Simulation summary

With DFT-r2SCAN, we obtain for La3CdAlS7 (space group P63) (at 300 K) a 50% quantile of the κ_L-weighted phonon frequency distribution for a 100 nm grain size of 37 cm⁻¹ and a 90% quantile of the κ_L-weighted phonon frequency distribution for a 100 nm grain size of 110 cm⁻¹.
With DFT-r2SCAN, we obtain for Gd7O12 (space group R-3, rhombohedral) (at T = 600 K) a median phonon mean free path for heat conduction of 11 nm, a median group velocity v_g of the heat carriers of 2.5 km s⁻¹ and a median lifetime of the phonons responsible for heat conduction of 3.6 ps.
Calculations on rock-salt CsBr with r²SCAN and r²SCAN+rVV10 yield a static dielectric constant ε_0 of 4.8. In the lab, CsBr (Pm-3m) shows a static permittivity of 6.5 (298 K, at 2 MHz).
Calculations on electrons in V2Nb2BaO11 (space group R-3m, rhombohedral) with r²SCAN + spin-orbit coupling yield a max. power factor/τ (T = 300 K) of 8.5 ×10¹⁰ W/(m K² s), a max. power factor/τ (T = 600 K) of 26 ×10¹⁰ W/(m K² s) and a max. power factor/τ (T = 900 K) of 38 ×10¹⁰ W/(m K² s).